gaseous Mo(CO)(NO), name: carbonyl(nitrosyl)molybdenum / CCSD(T)//ωB97X-D3(BJ) (remark: not checked against measurements; a ground state's spin is unsure; spin-contaminated) / vertical ionization energy: 7.47 eV / IE_ad: 7.23 eV / electron affinity (vertical): 1.39 eV / AEA: 1.47 eV